Computed values

r2SCAN run on As dangling bond (backed by one As, one Ga and one In) with added F near the interface of Al2O3 on As-terminated In0.5Ga0.5As(001), 1.3 Å inside In0.5Ga0.5As from interface 2, where its bottom As-terminated (001) surface meets Al2O3 (remark: one site in one model; shallow levels aren't counted; a lower structure may be missing; the passivant doesn't stay bonded at the defect; the defect moves or rebonds away from this site) finished: stable charge state q at E_F = E_V (In0.5Ga0.5As) = -1 e, q (E_F at In0.5Ga0.5As CBM) = -2 e